DFT results

beta-Mo₂N, [110]–[001] shear strain: +3.6%; PBEsol+DMFT; largest persistent d-electron local moment in the paramagnet 0.136 μ_B; maximum instantaneous local moment of a d shell 1.735 μ_B; quasiparticle mass enhancement 1/Z 1.148
ordered Pd₂Al₁.₅Ga₁.₅ (Pc); PET-OMAD-S (machine-learned potential); lowest optical phonon frequency at Γ (imaginary shown as negative) 64.51 cm^-1
SrAuAs (P-6m2), (0001) in-plane biaxial strain of +1.2%; PBEsol; volume 24.8 Å³/atom
ordered Y₂S₀.₅Te₂.₅ (C2/m); MACE-MPA-0 (machine-learned potential); E_f -1.47 eV atom⁻¹